{"compound": "orthorhombic Ti6TaPd9", "space_group": "Pmma", "system": "C at an interstitial site (C(i))", "method": "r2SCAN", "E_bind (single C interstitial) [eV]": 0.64, "effective volume of one added carbon atom [Å^3]": 6.7, "change in the cell's net magnetic moment due to a single carbon interstitial [μ_B]": -6.23}